DFT results

## PdTa2S3Se3, two-dimensional (2D) nanosheet
PBE results
N(E) within ~0.2 eV of E_F: 0.145 states/eV per atom

## Hf4C3N (space group Cmmm), +1.5% uniaxial strain along [100]
PBEsol results
N(E) within ~0.2 eV of E_F: 0.167 states/eV per atom
E(ε) − E(0): 3.936 meV/atom
uniaxial stress σ (positive in tension): 7.023 GPa

## RuCoNi (space group I4mm)
r2SCAN results
N(E) within ~0.2 eV of E_F: 1.096 states/eV per atom
average Fermi velocity: 3.461 10⁵ m/s
spin polarization near the Fermi level: -13.92 %
largest single-site spin moment (m_max): 1.805 Bohr magnetons

## cubic Laves phase Au2Na
PBE results
N(E) within ~0.2 eV of E_F: 0.245 states/eV per atom

## CuSnO2 (space group P4mm)
LDA results
remark: doubtful
N(E) within ~0.2 eV of E_F: 0.410 states/eV per atom
average Fermi velocity: 3.451 10⁵ m/s

## Fe2CoPd5 intermetallic (space group P4/mmm), +1.5% biaxial strain in the (100) plane, other dimensions held
WC results
N(E) within ~0.2 eV of E_F: 0.694 states/eV per atom
spin polarization near the Fermi level: -54.62 %
largest single-site spin moment (m_max): 3.178 Bohr magnetons

## D019 Ti3Sn (space group P63/mmc)
r2SCAN results
N(E) within ~0.2 eV of E_F: 0.996 states/eV per atom

## WPCl (space group P-6m2), at 2 GPa
LDA results
N(E) within ~0.2 eV of E_F: 0.626 states/eV per atom

## LiLaCdAs2 (lithium lanthanum cadmium arsenide) (space group Pmmm), at 5 GPa
r2SCAN results
remark: doubtful
N(E) within ~0.2 eV of E_F: 0.285 states/eV per atom

## RuNiGaAl (space group P4mm), -2% biaxial strain in the (001) plane
PBEsol results
N(E) within ~0.2 eV of E_F: 0.357 states/eV per atom
average Fermi velocity: 5.286 10⁵ m/s
E(ε) − E(0): 10.09 meV/atom
average in-plane stress (tensile positive): -6.456 GPa

## TiTaO4 (titanium tantalum oxide) (space group P-4m2), at 12 GPa
r2SCAN results
N(E) within ~0.2 eV of E_F: 0.447 states/eV per atom
spin polarization near the Fermi level: 80.09 %
largest single-site spin moment (m_max): 0.607 Bohr magnetons

## RhCo4Ag intermetallic (space group P-6), +3% biaxial strain in the (10-10) plane
RPBE results
N(E) within ~0.2 eV of E_F: 0.970 states/eV per atom
spin polarization near the Fermi level: -69.45 %
largest single-site spin moment (m_max): 1.849 Bohr magnetons
average in-plane stress (tensile positive): 7.446 GPa